Calculated properties

When Na6MgCd8Al8P16 (P1) is calculated with DFT (r2SCAN), the modulus of elasticity in shear is 29 GPa and the E is 72 GPa.

When KHf2N3 (I4/mmm) is calculated with DFT (r2SCAN), the calculated bandgap is 1.86 eV.

When NaDyO2 (C2/c) is calculated with r2SCAN+rVV10, the mass density is 6.74 g/cm3 and the energy relative to competing phases is -128 meV per atom.

We ran DFT (r2SCAN) on TaPd5Te2 (I4/mmm) and found that its formation energy per atom is -0.44 eV/atom.

When Cr2TiN2H (P-3m1) is calculated with DFT (r2SCAN), the B_0 is 169 GPa.

We ran hybrid DFT (HSE06) on Zn3BeO4 (Pmn2_1) and found that its calculated bandgap is 3.49 eV.

When W8Sb16O47S (P1) is calculated with r2SCANh, the calculated bandgap is 2.24 eV.

We ran r2SCANh on NiTc2O8 (P-3) (remark: the magnetic order is undecided) and found that its largest atom-resolved magnetic moment is 1.69 μ_B, its magnetisation μ_0M is 0.14 T and its min(E_non-FM) − E_FM is 0.0 meV per magnetic atom.

We ran hybrid DFT (HSE06) on Rb2Sn2O3 (R-3m) and found that its calculated smallest direct band-gap energy E_g,dir is 1.75 eV and its calculated E_g^SOC is 1.66 eV.

We ran r2SCAN+rVV10 on SiI2 (Pnma) and found that its modulus of elasticity in shear is 8 GPa and its E is 20 GPa.

When Mn2Ti3SnO12 (P-421m) is calculated with DFT (r2SCAN), the mean atomic volume is 10.3 Å³ per atom.

When Hg2Cd3TeS4 (I-4m2) is calculated with r2SCAN+rVV10, the net spin moment is 0.00 Bohr magnetons per atom.

When Pb2InTe2Br (Cmcm) is calculated with hybrid DFT (HSE06), the calculated smallest direct band-gap energy E_g,dir is 0.26 eV.

We ran DFT (r2SCAN) on Ca3NTe (Pm-3m) and found that its B_0 is 55 GPa.

We ran DFT (r2SCAN) on V4WMo3O22 (P1) and found that its mean atomic volume is 14.3 Å³ per atom.

When the ScW2AlB4(10-14) surface (P6_3/mmc) is calculated with DFT (r2SCAN), the work function Φ is 4.17 eV.

When antiperovskite Y3SnC is calculated with r2SCAN+rVV10, the formation energy per atom is -0.81 eV/atom.

When V4S5 (C2/m) is calculated with hybrid DFT (HSE06), the calculated bandgap is 0.91 eV.

We ran DFT (r2SCAN) on the ScVC2(0001) surface (P6_3/mmc) (slab: large) and found that its r²SCAN adsorption energy of H is -1.21 eV, its r²SCAN adsorption energy of Cl is -3.23 eV and its difference in adsorption energies (H minus Cl) at the r²SCAN level is 2.02 eV.

When ScZr2N (P-3m1) is calculated with DFT (r2SCAN), the mass density is 5.56 g/cm3, the energy relative to competing phases is 52 meV per atom, the atomisation energy per atom is 6.09 eV/atom and the DOS(E_F) is 0.41 per eV per atom.

We ran DFT (r2SCAN) on Ir3Ga (P6_3/mmc) and found that its mass density is 18.85 g/cm3, its energy relative to competing phases is 162 meV per atom, its atomisation energy per atom is 6.09 eV/atom and its DOS(E_F) is 0.65 per eV per atom.

When the (001) surface of YSc4O6 (Cmcm) is calculated with DFT (r2SCAN), the work function Φ is 3.69 eV.

We ran DFT (r2SCAN) on Ti6O7 (P4_32_12) and found that its mass density is 4.55 g/cm3 and its atomisation energy per atom is 6.50 eV/atom.

We ran hybrid DFT (HSE06) on Li6LuN3 (R-3m) and found that its calculated bandgap is 1.52 eV.

We ran r2SCAN+rVV10 on Hf15Ti4C16As4 (P-3m1) and found that its mean atomic volume is 13.1 Å³ per atom.

We ran DFT (r2SCAN) on the TaReO6(110) surface (Pc) and found that its surface energy per unit area is 0.45 J/m^2.

We ran r2SCAN+rVV10 on Zr5TiO12 (Pc) and found that its formation energy per atom is -3.72 eV/atom.

When Sn(SO4)F2 (P2_1/c) is calculated with r2SCAN+rVV10, the electron effective mass for density of states calculations is 0.55 m₀, the hole DOS mass is 6.58 m₀, the minimum energy separation to the next conduction band for states near the CBM is 1.03 eV, the effective electron mass m_n* in the direction of lowest mass is 0.53 m₀, the m*_e along the heaviest axis is 0.60 m₀ and the absolute CBM offset between spin channels is 0.00 eV.

We ran DFT (PBEsol) on Zr12Pb5C8 (P6_3/mmc) and found that its formation energy per atom is -0.79 eV/atom.

We ran DFT (r2SCAN) on the Fe2GeB2(061) surface (Cmmm) and found that its work function Φ is 4.67 eV.

When Ti5TaAlSnO (Pmn21) is calculated with DFT (r2SCAN), the formation energy per atom is -0.86 eV/atom.

We ran hybrid DFT (HSE06) on RbNa2LiSc4O8 (R-3m) and found that its mean atomic volume is 12.0 Å³ per atom.